Simulation summary

[GGA-PBEsol] Mo (Im-3m), Os on Mo's site at the 1/2⟨111⟩ 71° mixed dislocation, Burgers vector 1/2⟨111⟩, line along ⟨111⟩, glide plane (110), one defect per 8.1 Å of line: distance from Os to its nearest atom (in the bulk) = 2.71 Å, Löwdin charge of Os (in the bulk) = 0.21 e